Calculated properties

According to Eliashberg theory (on r²SCAN's linear response, with PBEsol's spin-orbit correction), CaTaN2 in R-3m (spin-orbit: if heavy) has a superconducting critical temperature Tc from the isotropic Eliashberg equations of 16.4 K, an anisotropic Eliashberg Tc (r2SCAN, with any spin-orbit correction) of 16.7 K, a λ of 1.25, an α²F-weighted log-average phonon energy from r2SCAN, including any correction for SOC of 17.8 meV, a Sommerfeld constant from r2SCAN with any spin-orbit coupling correction included of 6.49 mJ/(mol K²) and a clean-limit London penetration depth (r2SCAN, with any spin-orbit correction) of 55 nm.
At the r²SCAN, with independent particles level, SrThOs2Ir2Si4 in P-4m2 shows an extinction coefficient κ of the film at a wavelength of 193 nm of 2.04, a film refractive index at 193 nm of 1.95 and a thickness giving an optical density (OD) of 3 at a wavelength of 193 nm of 52 nm.